First-principles data

Co3Se4O10Cl2 (C2/m), In substitutional on Co (site 1 of 2), 1/6 substitution
functional: HISS
computed energy gap between occupied and unoccupied states: 1.001 eV
total magnetization of the cell: 14 μB
highest spin magnetic moment among all atomic sites: 2.707 μB

InMn2GaO6 (R3), neutral In vacancy, 40-atom cell
functional: DFT-PBEsol
computed energy gap between occupied and unoccupied states: 0.000 eV